Simulation summary

According to r2SCAN meta-GGA, hexagonal La5Si3O13 (No. 176) has a calculated energy band gap of 0.15 eV.
At the PBE0 level, ilmenite-type KSbO3 shows a calculated energy band gap of 5.44 eV.
At the HSEsol level, monoclinic Y7Sc4AlN12 (No. 8) shows a calculated energy band gap of 1.30 eV.
According to HSE06 hybrid DFT, monoclinic LiMg4Be6AlH24 (No. 8) has a calculated energy band gap of 5.57 eV.
At the DFT (PBEsol) level, triclinic Tl4Hf3O12 (No. 2) shows a calculated energy band gap of 1.21 eV.
According to HSE06 hybrid DFT, trigonal EuCu18In9Ga7HfO36 (No. 156) has a calculated energy band gap of 0.00 eV.
According to HSE06 hybrid DFT, rhombohedral SrZnAsF (No. 166) has a calculated energy band gap of 1.66 eV.
At the HSE06 hybrid DFT level, LaBi6RuO8(NO3)8 (Cm) shows a calculated energy band gap of 2.53 eV.
At the r2SCAN+U level, triclinic Cs16Li16Co7BO32 (No. 1) shows a calculated energy band gap of 0.83 eV.
At the HSE06 hybrid DFT level, rhombohedral Ag2Hg4Ni3F30 (No. 148) shows a calculated energy band gap of 3.12 eV.
According to G0W0 with spin-orbit coupling, monoclinic Tl2MoO4 (No. 5) has a calculated energy band gap of 4.59 eV.
According to HSE06 hybrid DFT, monoclinic Li4NiSn4O12 (No. 7) has a calculated energy band gap of 2.76 eV.